DFT results

harmonic transition-state theory on RPBE//rev-vdW-DF2 gives the elementary step Ru(acac)2(CO)2* → Ru(CH3C(O)CHC(CH2)O)(acac)(CO)2* + H* on Ru(0001) with 5.0 O nm⁻² preadsorbed (1.59 nm² cell, acac: acetylacetonate) (remark: may be too fast, as any rise to the separated fragments isn't counted; the reactant is unbound in this method, so this means little) a log₁₀ of the forward rate constant kf (s⁻¹) at 200 °C of 11.2, a log₁₀ of the forward rate constant kf (s⁻¹) at 300 °C of 11.4 and a log₁₀ of the forward rate constant kf (s⁻¹) at 400 °C of 11.6.
DFT (r2SCAN) gives N diffusion along the symmetrical [1-10] tilt boundary (Σ = 3, (111) boundary plane) in face-centred cubic Ir (remark: this method missed its lab check) a Q along [1-10] (formation + migration) of 2.02 eV, a Q along [11-2] (formation + migration) of 2.02 eV, an activation energy difference relative to bulk diffusion, along the easiest direction of -0.25 eV and a Qgb − Qv + E_seg (minimum over directions, E_seg < 0 for segregation) of -0.33 eV.
DD-PBE0 on HSE06 geometries predicts that nitrogen on the oxygen site complexed with a copper interstitial in m-HfO2 (charge -1, spin 1/2, on the O site with 4 Hf at a mean 2.20 Å, about C1 symmetry, nucleus: O with 1 Cu at 1.97 Å and 3 Hf at 2.10 to 2.20 Å, 1.97 Å from the atom with the most spin) (remark: this charge is never the stable one) has a ¹⁷O Fermi contact term of -22.9 MHz, a ¹⁷O dipolar hyperfine coupling T (A∥ = a_iso + 2T) of -10.5 MHz, an e²qQ/h for ¹⁷O of -1.82 MHz and an integrated spin magnetization in the atom's Voronoi volume of 0.064 electrons.
rev-vdW-DF2//r2SCAN+rVV10 predicts that the removal of one surface atom as GeH2(g) on monolayer H-terminated Ge(111) (one H per top Ge atom) after uptake of a further 6.4 H atoms per nm² (1.25 nm² supercell) (remark: not checked against measurements; a rebuilt layer, which a real surface needn't reach; an upper bound) has a removal energy at the easiest site found, with any ligands taken from the surface of 2.10 eV.
hybrid DFT (HSE06) predicts that carbon on the aluminum site complexed with fluorine on the oxygen site in α-Al2O3 in R-3c, rhombohedral (charge +1, spin 1/2, about C1 symmetry, nucleus: Al with 5 O at 1.83 to 2.13 Å and 1 F at 1.85 Å, 3.17 Å from the atom with the most spin) (remark: the isotropic part lacks core polarization) has a principal ²⁷Al hyperfine coupling of smallest magnitude of 16.5 MHz, an intermediate-magnitude principal component of A(²⁷Al) of 16.6 MHz and an aluminum-27 A-tensor principal value with the largest magnitude of 21.2 MHz.
r2SCAN+rVV10 predicts that a free-standing (010) film of 6 cation layers cut from non-polar orthorhombic (Pbcn) ZrO2 (indexed on a 5.0 × 5.6 × 5.2 Å cell, with 1 H2O taken up on each face per 26 Å² cell) (remark: not checked against measurements; the Pbcn crystal isn't quite a minimum; it may have no barrier to the lower form; only metastable) has a mean Bader charge of the cations in cation layer 1, counted inward from the surface and averaged over the two faces of 2.65 e, a mean Bader charge of the cations in cation layer 2, counted inward from the surface and averaged over the two faces of 2.68 e and a mean Bader charge of the cations in cation layer 3, counted inward from the surface and averaged over the two faces of 2.69 e.
optB88-vdW//rev-vdW-DF2 gives MoSi2(s) growth from the gas-phase reactants MoO2Cl2 + 5 Si2Cl6 + 2 H2 with 8 SiCl4 and 2 H2O as gaseous by-products (remark: this method missed its lab check, putting depositions too far uphill) a ΔE_elec of reaction of -2.03 eV, a free energy of reaction, ΔGr, at 200 °C and a partial pressure of 1 bar for each gas of -2.71 eV, a free energy of reaction, ΔGr, at 300 °C and a partial pressure of 1 bar for each gas of -2.88 eV and a free energy of reaction, ΔGr, at 400 °C and a partial pressure of 1 bar for each gas of -3.04 eV.
DD-PBE0 on HSE06 geometries gives scandium on the magnesium site complexed with a hydrogen interstitial in MgO (charge +1, spin 1/2, about C3v symmetry, nucleus: Mg with 6 O at 2.08 to 2.11 Å, 3.38 Å from the atom with the most spin, mean of 3 alike) (remark: this charge is never the stable one; the isotropic part lacks core polarization) an isotropic part of the ²⁵Mg hyperfine tensor of -0.51 MHz and an anisotropic ²⁵Mg hyperfine coupling constant b (A∥ = a + 2b) of -0.20 MHz.